Formula & Symmetry & Case & Method & Quadrupole coupling eQVzz/h of ¹¹⁵In [MHz] & Field-gradient asymmetry η & Net spin on the atom (in its Voronoi cell) [electrons] \\
\hline
bixbyite In2O3 & Ia-3 & Rh on In's site, charge +1, spin 1/2, on the In site with 6 O at a mean 2.18 Å, about Ci symmetry, nucleus: In with 6 O at 2.13 to 2.24 Å, 3.34 Å from the atom with the most spin, mean of 2 alike & HSE06 & 135 & 0.70 & -0.001 \\